DFT results

Q: What does PBEsol ΔSCF on r2SCAN geometries give for the Be<sub>i</sub>–Cd<sub>Ga</sub> complex in wurtzite gallium mononitride (space group #186) (charge +1, atom: Cd with 4 N at 2.17 to 2.30 Å, part of the defect) (remark: such values missed their lab check, which had only other elements)?
A: The Cd 3d XPS chemical shift vs. Cd on the Ga site (q = -1) is 1.02 eV.

Task: estimate the HSE06 ΔSCF on r2SCAN geometries result for the Se<sub>P</sub>–Cd<sub>In</sub> complex in cubic indium monophosphide (space group #216) (charge 0, atom: Cd with 3 P at 2.52 Å and 1 Se at 2.77 Å, part of the defect) (remark: such values missed their lab check, which had only other elements; one k-point can split like atoms by about 0.3 eV).
Answer: Cd 3d XPS chemical shift vs. Cd on the In site (q = -1) 0.52 eV

Task: estimate the HSE06 ΔSCF on r2SCAN geometries result for the V<sub>Cd</sub>–Cl<sub>Te</sub> complex in zinc blende cadmium(II) telluride (charge -1, atom: Cd with 1 Cl at 2.74 Å and 3 Te at 2.82 Å, 2.7 Å from the defect) (remark: such values missed their lab check, which had only other elements).
Answer: ΔBE(Cd 3d) vs. defect-free bulk 0.09 eV

Task: estimate the r2SCAN ΔSCF result for Cd on Ga's site next to interstitial H in zinc-blende GaP (space group F-43m) (charge 0, atom: Cd with 1 H at 1.99 Å and 3 P at 2.44 Å, part of the defect) (remark: such values missed their lab check, which had only other elements; one k-point can split like atoms by about 0.3 eV).
Answer: Cd 3d XPS chemical shift vs. Cd on the Ga site (q = -1) 0.95 eV, initial-state contribution to the Cd 3d core-level shift relative to substitutional Cd on the Ga site in charge state -1 0.89 eV and final-state screening term in ΔE<sub>B</sub>(Cd 3d) relative to Cd_Ga(q = -1) 0.06 eV